ordered Ba0.5Sr0.5Br2 (Pmc21, #26), element: Sr by r2SCAN+rVV10, harmonic → lowest optical phonon at Γ (negative if imaginary) by r2SCAN 37 cm⁻¹, highest phonon at Γ without the LO shift by r2SCAN 149 cm⁻¹, lowest phonon among the waves that double the cell (negative if imaginary) by r2SCAN 20 cm⁻¹, most imaginary phonon (negative, or 0 if there is none) by r2SCAN 0 cm⁻¹, top of the phonon spectrum by r2SCAN 182 cm⁻¹, mean phonon frequency by r2SCAN 93 cm⁻¹
stannite-type Cu2HgSnTe4, element: Cu by r2SCAN, harmonic → lowest optical phonon at Γ (negative if imaginary) by r2SCAN 36 cm⁻¹, highest phonon at Γ without the LO shift by r2SCAN 187 cm⁻¹, lowest phonon among the waves that double the cell (negative if imaginary) by r2SCAN 28 cm⁻¹, most imaginary phonon (negative, or 0 if there is none) by r2SCAN 0 cm⁻¹, top of the phonon spectrum by r2SCAN 189 cm⁻¹, mean phonon frequency by r2SCAN 108 cm⁻¹
NaZnNi2O4 (C2/m, #12) by r2SCAN, harmonic → lowest optical phonon at Γ (negative if imaginary) by r2SCAN 133 cm⁻¹, highest phonon at Γ without the LO shift by r2SCAN 577 cm⁻¹, lowest phonon among the waves that double the cell (negative if imaginary) by r2SCAN 103 cm⁻¹, most imaginary phonon (negative, or 0 if there is none) by r2SCAN 0 cm⁻¹, top of the phonon spectrum by r2SCAN 616 cm⁻¹, mean phonon frequency by r2SCAN 327 cm⁻¹
Sm3Ga5SiO14 (P3, #143), element: Sm by r2SCAN, harmonic → lowest optical phonon at Γ (negative if imaginary) by r2SCAN 83 cm⁻¹, highest phonon at Γ without the LO shift by r2SCAN 963 cm⁻¹, lowest phonon among the waves that double the cell (negative if imaginary) by r2SCAN 29 cm⁻¹, most imaginary phonon (negative, or 0 if there is none) by r2SCAN 0 cm⁻¹, top of the phonon spectrum by r2SCAN 996 cm⁻¹, mean phonon frequency by r2SCAN 376 cm⁻¹
Ta3NTe3 (P63/m, #176), element: Te by r2SCAN, harmonic → lowest optical phonon at Γ (negative if imaginary) by r2SCAN 58 cm⁻¹, highest phonon at Γ without the LO shift by r2SCAN 359 cm⁻¹, lowest phonon among the waves that double the cell (negative if imaginary) by r2SCAN 32 cm⁻¹, most imaginary phonon (negative, or 0 if there is none) by r2SCAN 0 cm⁻¹, top of the phonon spectrum by r2SCAN 373 cm⁻¹, mean phonon frequency by r2SCAN 160 cm⁻¹
Rh3Te4 (C2/m, #12), element: Te by r2SCAN+rVV10, harmonic → lowest optical phonon at Γ (negative if imaginary) by r2SCAN 62 cm⁻¹, highest phonon at Γ without the LO shift by r2SCAN 254 cm⁻¹, lowest phonon among the waves that double the cell (negative if imaginary) by r2SCAN 38 cm⁻¹, most imaginary phonon (negative, or 0 if there is none) by r2SCAN 0 cm⁻¹, top of the phonon spectrum by r2SCAN 258 cm⁻¹, mean phonon frequency by r2SCAN 155 cm⁻¹
MgGa2As2S4 (P-3m1) by r2SCAN+rVV10, harmonic → lowest optical phonon at Γ (negative if imaginary) by r2SCAN 25 cm⁻¹, highest phonon at Γ without the LO shift by r2SCAN 473 cm⁻¹, lowest phonon among the waves that double the cell (negative if imaginary) by r2SCAN 14 cm⁻¹, most imaginary phonon (negative, or 0 if there is none) by r2SCAN 0 cm⁻¹, top of the phonon spectrum by r2SCAN 479 cm⁻¹, mean phonon frequency by r2SCAN 221 cm⁻¹
wurtzite LaN (P63mc) by r2SCAN, harmonic → lowest optical phonon at Γ (negative if imaginary) by r2SCAN 94 cm⁻¹, highest phonon at Γ without the LO shift by r2SCAN 388 cm⁻¹, lowest phonon among the waves that double the cell (negative if imaginary) by r2SCAN 56 cm⁻¹, most imaginary phonon (negative, or 0 if there is none) by r2SCAN 0 cm⁻¹, top of the phonon spectrum by r2SCAN 540 cm⁻¹, mean phonon frequency by r2SCAN 240 cm⁻¹
FrRb2GeF7 (P4/mbm, #127), element: Rb by r2SCAN, harmonic → lowest optical phonon at Γ (negative if imaginary) by r2SCAN 41 cm⁻¹, highest phonon at Γ without the LO shift by r2SCAN 615 cm⁻¹, lowest phonon among the waves that double the cell (negative if imaginary) by r2SCAN 22 cm⁻¹, most imaginary phonon (negative, or 0 if there is none) by r2SCAN 0 cm⁻¹, top of the phonon spectrum by r2SCAN 631 cm⁻¹, mean phonon frequency by r2SCAN 227 cm⁻¹
ZnSnF6 (R-3) by r2SCAN, harmonic → lowest optical phonon at Γ (negative if imaginary) by r2SCAN 122 cm⁻¹, highest phonon at Γ without the LO shift by r2SCAN 617 cm⁻¹, lowest phonon among the waves that double the cell (negative if imaginary) by r2SCAN 55 cm⁻¹, most imaginary phonon (negative, or 0 if there is none) by r2SCAN 0 cm⁻¹, top of the phonon spectrum by r2SCAN 644 cm⁻¹, mean phonon frequency by r2SCAN 280 cm⁻¹
NaCuTe (P-6m2, #187), element: Na by r2SCAN+rVV10, harmonic → lowest optical phonon at Γ (negative if imaginary) by r2SCAN 77 cm⁻¹, highest phonon at Γ without the LO shift by r2SCAN 203 cm⁻¹, lowest phonon among the waves that double the cell (negative if imaginary) by r2SCAN 23 cm⁻¹, most imaginary phonon (negative, or 0 if there is none) by r2SCAN 0 cm⁻¹, top of the phonon spectrum by r2SCAN 213 cm⁻¹, mean phonon frequency by r2SCAN 117 cm⁻¹
rock-salt yttrium monotelluride (Fm-3m, #225), at: X by r2SCAN+rVV10, harmonic → lowest optical phonon at Γ (negative if imaginary) by r2SCAN 174 cm⁻¹, highest phonon at Γ without the LO shift by r2SCAN 174 cm⁻¹, lowest phonon among the waves that double the cell (negative if imaginary) by r2SCAN 10 cm⁻¹, most imaginary phonon (negative, or 0 if there is none) by r2SCAN 0 cm⁻¹, top of the phonon spectrum by r2SCAN 176 cm⁻¹, mean phonon frequency by r2SCAN 110 cm⁻¹
LiLa2SbO6 (P21/c, #14), element: Sb by r2SCAN, harmonic → lowest optical phonon at Γ (negative if imaginary) by r2SCAN 75 cm⁻¹, highest phonon at Γ without the LO shift by r2SCAN 660 cm⁻¹, lowest phonon among the waves that double the cell (negative if imaginary) by r2SCAN 60 cm⁻¹, most imaginary phonon (negative, or 0 if there is none) by r2SCAN 0 cm⁻¹, top of the phonon spectrum by r2SCAN 668 cm⁻¹, mean phonon frequency by r2SCAN 322 cm⁻¹
AlI2Br (C2/m) by r2SCAN+rVV10, harmonic → lowest optical phonon at Γ (negative if imaginary) by r2SCAN 23 cm⁻¹, highest phonon at Γ without the LO shift by r2SCAN 412 cm⁻¹, lowest phonon among the waves that double the cell (negative if imaginary) by r2SCAN 16 cm⁻¹, most imaginary phonon (negative, or 0 if there is none) by r2SCAN 0 cm⁻¹, top of the phonon spectrum by r2SCAN 441 cm⁻¹, mean phonon frequency by r2SCAN 138 cm⁻¹
BaLa2PtO5 (P4/mbm, #127), element: Ba by r2SCAN, harmonic → lowest optical phonon at Γ (negative if imaginary) by r2SCAN 72 cm⁻¹, highest phonon at Γ without the LO shift by r2SCAN 692 cm⁻¹, lowest phonon among the waves that double the cell (negative if imaginary) by r2SCAN 51 cm⁻¹, most imaginary phonon (negative, or 0 if there is none) by r2SCAN 0 cm⁻¹, top of the phonon spectrum by r2SCAN 693 cm⁻¹, mean phonon frequency by r2SCAN 255 cm⁻¹
Cs2Na2BaSb2 (R-3m, #166), element: Ba by r2SCAN+rVV10, harmonic → lowest optical phonon at Γ (negative if imaginary) by r2SCAN 48 cm⁻¹, highest phonon at Γ without the LO shift by r2SCAN 172 cm⁻¹, lowest phonon among the waves that double the cell (negative if imaginary) by r2SCAN 23 cm⁻¹, most imaginary phonon (negative, or 0 if there is none) by r2SCAN 0 cm⁻¹, top of the phonon spectrum by r2SCAN 183 cm⁻¹, mean phonon frequency by r2SCAN 88 cm⁻¹
NaBO2 (P63/m), element: Na by r2SCAN, harmonic → lowest optical phonon at Γ (negative if imaginary) by r2SCAN 79 cm⁻¹, highest phonon at Γ without the LO shift by r2SCAN 1546 cm⁻¹, lowest phonon among the waves that double the cell (negative if imaginary) by r2SCAN 20 cm⁻¹, most imaginary phonon (negative, or 0 if there is none) by r2SCAN 0 cm⁻¹, top of the phonon spectrum by r2SCAN 1556 cm⁻¹, mean phonon frequency by r2SCAN 530 cm⁻¹
LaIr2Ge2 (I4/mmm, #139), element: Ge by r2SCAN, harmonic → lowest optical phonon at Γ (negative if imaginary) by r2SCAN 104 cm⁻¹, highest phonon at Γ without the LO shift by r2SCAN 257 cm⁻¹, lowest phonon among the waves that double the cell (negative if imaginary) by r2SCAN 64 cm⁻¹, most imaginary phonon (negative, or 0 if there is none) by r2SCAN 0 cm⁻¹, top of the phonon spectrum by r2SCAN 257 cm⁻¹, mean phonon frequency by r2SCAN 152 cm⁻¹
Zr6OsBi2 (P-62m) by r2SCAN, harmonic → lowest optical phonon at Γ (negative if imaginary) by r2SCAN 69 cm⁻¹, highest phonon at Γ without the LO shift by r2SCAN 221 cm⁻¹, lowest phonon among the waves that double the cell (negative if imaginary) by r2SCAN -30 cm⁻¹, most imaginary phonon (negative, or 0 if there is none) by r2SCAN -30 cm⁻¹, top of the phonon spectrum by r2SCAN 221 cm⁻¹
Na2SiN2 (Ibam, #72) by r2SCAN, harmonic → lowest optical phonon at Γ (negative if imaginary) by r2SCAN 54 cm⁻¹, highest phonon at Γ without the LO shift by r2SCAN 891 cm⁻¹, lowest phonon among the waves that double the cell (negative if imaginary) by r2SCAN -28 cm⁻¹, most imaginary phonon (negative, or 0 if there is none) by r2SCAN -28 cm⁻¹, top of the phonon spectrum by r2SCAN 918 cm⁻¹
MoReO6 (Fm-3m, #225) by r2SCAN, harmonic → lowest optical phonon at Γ (negative if imaginary) by r2SCAN 32 cm⁻¹, highest phonon at Γ without the LO shift by r2SCAN 1018 cm⁻¹, lowest phonon among the waves that double the cell (negative if imaginary) by r2SCAN -92 cm⁻¹, most imaginary phonon (negative, or 0 if there is none) by r2SCAN -92 cm⁻¹, top of the phonon spectrum by r2SCAN 1018 cm⁻¹, frequency of the octahedra's tilt (negative if imaginary) by r2SCAN 32 cm⁻¹
GaAlCl6 (P312) by r2SCAN+rVV10, harmonic → lowest optical phonon at Γ (negative if imaginary) by r2SCAN 122 cm⁻¹, highest phonon at Γ without the LO shift by r2SCAN 397 cm⁻¹, lowest phonon among the waves that double the cell (negative if imaginary) by r2SCAN 20 cm⁻¹, most imaginary phonon (negative, or 0 if there is none) by r2SCAN 0 cm⁻¹, top of the phonon spectrum by r2SCAN 433 cm⁻¹, mean phonon frequency by r2SCAN 211 cm⁻¹
KSr3PaO6 (R-3c, #167), element: Sr by r2SCAN, harmonic → lowest optical phonon at Γ (negative if imaginary) by r2SCAN 64 cm⁻¹, highest phonon at Γ without the LO shift by r2SCAN 651 cm⁻¹, lowest phonon among the waves that double the cell (negative if imaginary) by r2SCAN 45 cm⁻¹, most imaginary phonon (negative, or 0 if there is none) by r2SCAN 0 cm⁻¹, top of the phonon spectrum by r2SCAN 655 cm⁻¹, mean phonon frequency by r2SCAN 244 cm⁻¹
half-Heusler TiIrSb (F-43m, #216), element: Sb by r2SCAN, harmonic → lowest optical phonon at Γ (negative if imaginary) by r2SCAN 192 cm⁻¹, highest phonon at Γ without the LO shift by r2SCAN 229 cm⁻¹, lowest phonon among the waves that double the cell (negative if imaginary) by r2SCAN 89 cm⁻¹, most imaginary phonon (negative, or 0 if there is none) by r2SCAN 0 cm⁻¹, top of the phonon spectrum by r2SCAN 288 cm⁻¹, mean phonon frequency by r2SCAN 181 cm⁻¹